Calculated properties

cubic MnFe₂Ge(110) surface [F4̄3m], 4.0 Å thick by PBEsol+DMFT => calculated bandgap energy 0.0 eV
orthorhombic Ca₂Ir₂Ni(100) surface [Immm], 4.3 Å thick by DFT (LDA) => surface formation energy 1.9 J/m2
trigonal NiSiP₂(112̄0) surface [P3m1], 3.4 Å thick by DFT-r2SCAN => electronic density of states near the Fermi level (within about 0.2 eV) 0.611 states/eV per atom
rhombohedral MgGa₂HfO₆ [R3], zinc dopant on a magnesium site (Zn_Mg), 1 of 4 replaced by DFT-r2SCAN => lattice parameter along the a axis 5.135 Å, unit-cell edge length c 13.78 Å, average bond length at the dopant site (6 nearest neighbors) 2.131 Å, per-atom volume change ΔV/V0 0.191 %
Ti4SnBiN2 [P-6m2], (11-20) surface, 6.4 Å film by DFT-r2SCAN => electronic density of states near the Fermi level (within about 0.2 eV) 0.603 states/eV per atom
monoclinic Pd₂SeS₃ [Pc], 2D form, 3-layer-thick film by r²SCAN+rVV10 => conduction band minimum below the vacuum level 4.8 eV
triclinic Fe₂Pd₂NiPt₅ [P1] by DFT-PBEsol => calculated bandgap energy 0.0 eV
tetragonal Pt₃Al [P4/mbm], copper dopant on a platinum site (Cu_Pt) (site 2 of 3), 1 of 24 replaced by DFT-r2SCAN => lattice parameter along the a axis 5.450 Å, unit-cell edge length c 7.891 Å, average bond length at the dopant site (13 nearest neighbors) 2.785 Å, per-atom volume change ΔV/V0 -0.658 %
tetragonal MgPt₈ [I4/mmm] by DFT-r2SCAN => electronic density of states near the Fermi level (within about 0.2 eV) 0.890 states/eV per atom
rhombohedral RuNiCu₂(112̄0) surface [R3m], 7.7 Å thick by DFT-HSE06 => calculated bandgap energy 0.0 eV
cubic Cs₂NaTiCl₆(110) surface [Fm3̄m], 10.9 Å thick by DFT-r2SCAN (remark: doubtful: the reference from which the result counts may be unsound) => surface formation energy 0.2 J/m2
orthorhombic PdSnS(010) surface [Pca2₁], 18.3 Å thick by HISS (remark: doubtful: the k-points may have missed a band edge, or a crossing of bands) => conduction band minimum below the vacuum level 3.9 eV
Cd3Hg5Se8 [Pm], In substituting for Cd (site 1 of 3), 1 in 6 by DFT-r2SCAN => lattice parameter along the a axis 7.583 Å, b-axis length 4.386 Å, unit-cell edge length c 14.46 Å, average bond length at the dopant site (4 nearest neighbors) 2.644 Å, per-atom volume change ΔV/V0 1.012 %
IrCoNiAl3 [Amm2], neutral Al vacancy (next to 6 Al, 2 Co, 2 Ir and 4 Ni), 24-atom cell, from the pure elements by DFT-PBEsol => ΔEf 2.7 eV
rhombohedral Ru₃PtGa₄(101̄0) surface [R3̄m], 6.1 Å thick by SevenNet-l3i5 (machine-learned potential) => surface formation energy 1.8 J/m2
tetragonal YTaGe(100) surface [P4/nmm], 4.0 Å thick by HSEsol+SOC => calculated bandgap energy 0.0 eV